HSE06-D3(BJ)//r2SCAN+rVV10 run on amorphous HfO2 with 6.7 OH/nm², reaction [CH3S]* + Hf(NMe2)4 → NMe2* + [CH3S]Hf(NMe2)3 (Hf(NMe2)4 = tetrakis(dimethylamido)hafnium) at a full inhibitor layer of methanethiol (bound by MeSH + OH* → CH3S* + H2O; 3.3 per nm²), 1.19 nm² cell (remark: not checked against measurements; from a constrained structure, not a true saddle; one patch of a glass that a learned potential made; the products lie above the transition state) finished: transition-state energy referenced to the reactants at infinite separation = -0.54 eV